With HSE06, we obtain for KNaPH [P3m1] a theoretical smallest valence-to-conduction band gap at the same k-point of 2.173 eV and a hole effective mass (harmonic mean over directions) of 0.976 m0.